Formula, Symmetry, Case, Method, Remark, Hole eff. mass (directional harmonic avg.) [m₀]
ordered Na0.4Li0.6F, #139, biaxially strained by +3% in the (001) plane, PBE, doubtful, 3.768
Si2GeO6, #5, biaxially strained by +2.4% in the (001) plane, rev-vdW-DF2, doubtful, 3.201
ordered MgSn0.5Si0.5O3, #146, biaxially strained by -1.5% in the (0001) plane, r²SCAN, doubtful, 2.023
SnGe3Se4, Pm, -, rev-vdW-DF2, -, 0.355